Calculated properties

At the HSE06@PBE level, the anatase hafnium dioxide (001) surface (film 5.2 angstroms in thickness) shows an electron affinity (EA) of 1.71 eV. When HfO2 (phase not stated) is measured, the electron affinity is 2.7 eV. At the SCAN level, the ordered Sn0.5Ge0.5N (010) surface in Ima2 (film 3.8 angstroms in thickness) shows an electron affinity (EA) of 4.14 eV. At the r2SCAN+D3(BJ) level, a nanosheet of ordered Hf0.4Zr0.6S2 in C2/m (2 ML) shows an electron affinity (EA) of 5.26 eV. According to r2SCAN, the rock-salt cesium bromide (001) surface (film 14.4 angstroms in thickness) has an electron affinity (EA) of 0.96 eV. At the LDA level, the Al5InN6 (10-10) surface in P31m (film 4.8 angstroms in thickness) shows an electron affinity (EA) of 4.17 eV. At the PBEsol level, the (010) surface of Al2GeSiO7 in Cm (7.8 Å film) shows an electron affinity (EA) of 4.52 eV. At the HSE06@PBE level, a nanosheet of ordered W0.5Mo0.5Se2 in Pmma (2 ML) shows an electron affinity (EA) of 3.52 eV. At the HSE06@PBE level, the CdO3Zn2 (010) surface in Imm2 (film 20.0 angstroms in thickness) shows an electron affinity (EA) of 5.74 eV. At the HSE06@PBE level, a nanosheet of GST124 shows an electron affinity (EA) of 3.96 eV. According to HSE06@PBE, the calcium orthoplumbate (010) surface in Pbam (film 5.0 angstroms in thickness) has an electron affinity (EA) of 3.15 eV. According to PBE+D2, a sheet of CdP2SnS6 in R-3 (3 layers) has an electron affinity (EA) of 4.05 eV. At the PBE level, the ordered In0.5Ga0.5Sb (11-20) surface in P3m1 (film 8.9 angstroms in thickness) shows an electron affinity (EA) of 3.60 eV. According to PBEsol, the Mg2O3Zn (001) surface in Immm (film 9.1 angstroms in thickness) has an electron affinity (EA) of 3.12 eV. According to r2SCAN, the layered hexagonal aluminum nitride (10-10) surface (film 11.4 angstroms in thickness) has an electron affinity (EA) of 2.44 eV. Experimentally, AlN (P63mc) has an electron affinity of 1.9 eV. According to PBEsol, the ordered Cd0.5Hg0.5Se (11-20) surface in P3m1 (film 8.7 angstroms in thickness) has an electron affinity (EA) of 4.54 eV. According to SCAN, a neutral Te vacancy (site 3 of 3) in a sheet of Ga2TeSe (36-atom cell) (remark: doubtful) has an electron affinity (EA) of 4.21 eV.